DFT results

Sn substituting for Pb (site 2 of 2) in Cs3RbCd2Pb2 (space group Pm) (1 in 8) was studied in DFT-HSE06, where its substitution energy equals -0.07 eV.
Within DFT-r2SCAN, neutral Va(N) (next to 3 Hf and 3 Nb) in trigonal HfNb₂VN₄ (space group P3m1) (32-site supercell) is found to have a density of states within about 0.4 eV of the Fermi level of 0.373 states/eV per atom.
The (1 1 0) facet of tetragonal Ru₄Rh₅ (space group I4/mmm) (11.3 Å thick layer) was studied in r2SCAN+rVV10, where its work function equals 5.24 eV.
A nanosheet of monoclinic Hf₃PtS₄Te₄ (space group P2/m) (thickness of 2 layers) was studied in rev-vdW-DF2, where its work function equals 5.09 eV.
FePt2Ni6 (space group C2/m) was studied in EAM (force field), where its bulk modulus equals 183 GPa.
Within DFT-HSE06, the (0 1 0) facet of monoclinic Ca₃Co₄Ga₂ (space group C2/m) (8.2 Å thick layer) is found to have a density of states within about 0.2 eV of the Fermi level of 0.285 states/eV per atom, a spin polarisation near the Fermi level of 42.29 % and a largest spin moment on one atom of 1.966 μB.
A nanosheet of monoclinic Zr₂SSe₂Te (space group Cm) (thickness of 2 layers) was studied in rev-vdW-DF2 (remark: doubtful), where its work function equals 5.20 eV.
Within DFT-r2SCAN, neutral V(Pd) in tetragonal Pd₂InO₄ (space group I4₁/a) (28-site supercell, all Δμ = 0 relative to the elemental phases) is found to have a defect formation energy of 4.48 eV.
Within DFT-HSE06, N substituting for O in Cs3AuO (space group P63/mmc) (1 in 6) is found to have a calculated widest gap near the Fermi level of 1.342 eV, a calculated gap between filled and empty levels of 1.342 eV, a net spin moment of the cell of 1 μB and a largest spin moment on one atom of 0.941 μB.
Neutral V(Se) (site 1 of 3) in hexagonal Ga₄Se₃S (space group P6̄m2) (48-site supercell, all Δμ = 0 relative to the elemental phases) was studied in r2SCAN+D3(BJ)-ATM, where its defect formation energy equals 3.10 eV.
PdNb2Se6 (space group C2/m) was studied in HSE06+D3(BJ), where its density of states within about 0.4 eV of the Fermi level equals 0.127 states/eV per atom.
Within rVV10, triclinic TaMo₃Se₇Cl (space group P1) (middle one of the dopant pairs) is found to have a density of states within about 0.4 eV of the Fermi level of 0.549 states/eV per atom.